Computed values

| compound | space group | method | remark | alloy formation enthalpy from the Fm-3m parent compounds Cs2AgInBr6 and Cs2AgInCl6 [meV atom⁻¹] |
|---|---|---|---|---|
| Ag1 Br2 Cl4 Cs2 In1 | No. 139 | RPBE | doubtful: the cell and its end members may not have kept one structure | 5.227 |